First-principles data

Within HSE06-D3//r2SCAN+rVV10, EtSH adsorbed on fluorinated α-Al2O3(0001), with 5.1 terminal F and 5.1 bridging F per nm² (coverage 0.73 per nm², intact) (remark: not checked against measurements) is found to have an adsorption energy (negative if bound) of -1.04 eV. The reaction HCl(g) → Cl(surface) + 1/2 H2(g) on GaN(10-10) slab, initially bare, with Cl surface coverage of 4.1 atoms per square nanometre (in-plane supercell area: 0.99 nm2) was studied in r2SCAN+rVV10 (remark: not checked against measurements), where its mean reaction energy (from zero up to this coverage) equals -0.65 eV.